Calculated properties

Zr4CoNi [I422] by r2SCAN -> formation enthalpy -0.23 eV/atom
Cu2 Ge1 S2 Te2 Zn1 [#5] by HSE06+D3 -> formation enthalpy -0.37 eV/atom